Computed values

formula; system; functional; mean length of its Al-Al bonds to the surface (before the kick) [Å]; Al-Br bond length within the group (before the kick) [Å]; total Bader charge of the group (before the kick) [e]; Bader charge of the kicked Al (before the kick) [e]; mean Bader charge of the Al bonded to it (before the kick) [e]
(110) surface of aluminum, initially bare, with 2.2 bromine atoms added per square nanometer; recoil ejection of AlBr from the surface, entire AlBr fragment knocked perpendicularly away from the surface, initially held by 7 Al–Al bonds with its Al atom 2.31 Å lower than the highest atom, lateral cell area 0.90 nm², 0 K; DFT-r2SCAN; 2.83; 2.31; -0.11; 0.67; 0.05